Simulation summary

Y6CSe3S2 [C2/m], (010) surface, 5.8 Å film by DFT (PBEsol) → specific surface energy 1.04 J/m2
Ga$_{3}$Rh$_{2}$Ru [P$\bar{3}$m1] by HSEsol → average DOS within approximately ±0.4 eV of the Fermi level 0.166 states/eV per atom
CuScSe$_{2}$ [P2/m] by r2SCAN meta-GGA (remark: doubtful: it includes the strain energy of another functional's geometry) → formation energy from the elements -1.29 eV per atom
Hg4SiSe6 [Cc], Bi substituting for Si, 1 in 4 by HSE06 hybrid DFT (remark: doubtful: it includes the strain energy of another functional's geometry) → energy of substitution 2.31 eV
Al$_{4}$GaSc$_{3}$N$_{8}$ [Cm] by vdW-DF-cx → computed largest eigenvalue gap in the neighborhood of the Fermi level 3.081 eV, computed occupied-unoccupied gap 3.081 eV
Zr$_{3}$Al$_{2}$Zn$_{3}$N$_{8}$ [Cm], neutral zirconium vacancy defect ($\mathrm{Vac_{Zr}}$) (site 2 of 2), 32-atom supercell, referenced to the pure elements by r2SCAN meta-GGA → E$_{f}$ 9.79 eV
Ag$_{6}$LaBa$_{2}$(10$\bar{1}$0) surface [P6/mmm], 7.2 Å thick film by DFT (PBEsol) → electron work function 2.94 eV
VWTa$_{2}$S$_{8}$ [P$\bar{6}$m2], tantalum-site bismuth ($\mathrm{Bi_{Ta}}$), substituted fraction x = 1/6 by rVV10 (remark: doubtful) → total spin moment per cell 3.699 Bohr magnetons
PdTiGe [P$\bar{6}$m2], neutral titanium on the palladium site ($\mathrm{Ti_{Pd}}$), calculated in a cell of 36 atoms by r2SCAN meta-GGA → average DOS within approximately ±0.4 eV of the Fermi level 0.620 states/eV per atom
BiSb$_{7}$O$_{14}$ [P1] by DFT (PBEsol) → atomic volume 14.5 Å3/atom
Al$_{4}$CuCo$_{2}$Ru [P4/mmm], cobalt-site gallium ($\mathrm{Ga_{Co}}$) (site 1 of 2), substituted fraction x = 1/8 by r2SCAN meta-GGA → average DOS within approximately ±0.4 eV of the Fermi level 0.356 states/eV per atom
Ni$_{2}$TiHf(100) surface [P2$_{1}$/m], 4.7 Å thick film by DFT (PBEsol) (remark: doubtful) → average DOS within approximately ±0.2 eV of the Fermi level 1.030 states/eV per atom
Bi$_{2}$FeF$_{8}$(001) surface [C2/m], 8.8 Å thick film by r2SCAN+rVV10 → E$_{vac}$ − E$_{CBM}$ 1.88 eV
BeCd3S2Te2 [R3m], (11-20) surface, 10.5 Å film by HSE12 → computed energy band gap 2.42 eV
gold(II) fluoride [Cmce] by r2SCAN+D3(BJ) → average DOS within approximately ±0.4 eV of the Fermi level 0.380 states/eV per atom
Hg$_{2}$Cd$_{2}$MgTe$_{5}$(11$\bar{2}$0) surface [R3m], 6.9 Å thick film by r2SCAN+D4 (remark: doubtful: it includes the strain energy of another functional's geometry) → specific surface energy 0.34 J/m2
GaNiCoSc [F$\bar{4}$3m] by DFT (PBEsol) → average DOS within approximately ±0.4 eV of the Fermi level 0.637 states/eV per atom, near-E$_{F}$ spin polarization 3.60 %, largest on-site spin moment 0.551 Bohr magnetons
GaPt$_{2}$Mg$_{4}$Ge, (11$\bar{2}$0)-oriented film, approximately 11 Å thick, indexed in the ordered unit cell, with Cd on the outermost Mg sites by DFT (PBEsol) → average nearest-neighbor distance ⟨d$_{NN}$⟩ 2.622 Å, thickness t measured between outermost atomic centres 9.334 Å, separation between a replacement atom and the closest atom in the rest of the thin film 2.804 Å
Rh$_{8}$W, (110)-oriented film, slab thickness ca. 11 Å, Miller indices {100} referred to the underlying cubic lattice by r2SCAN meta-GGA → electron work function 4.80 eV
Ag4TaNb3O12 [Im-3m] by DFT (PBEsol) → average high-frequency dielectric constant 7.576, n$_{avg}$ (long-wavelength limit, mean over directions) 2.752, Δn (n$_{e}$ − n$_{o}$) 0.000
Cr2Pd2C, (10-11) film, about 7 Å thick (on the ordered crystal's own axes), with Fe for the outermost Cr by HSEsol → total magnetic moment per atom 1.06 Bohr magnetons per atom
Nb2WMo [P4/mmm] by r2SCAN meta-GGA → atomic volume 16.7 Å3/atom
NaKRbSb(10$\bar{1}$0) surface [P$\bar{3}$m1], 14.6 Å thick film by HISS → ionization energy 2.39 eV
indium sulphide [Fddd], neutral sulfur vacancy defect ($\mathrm{Vac_{S}}$) (site 1 of 2), 40-site supercell, μ_S at the S-rich limit by DFT (PBEsol) → E$_{f}$ 1.90 eV